When La3ZnCdSn2 in Imm2 is calculated with DFT (r2SCAN), the average distance from Cd to its 3 nearest neighbors is 2.747 Å.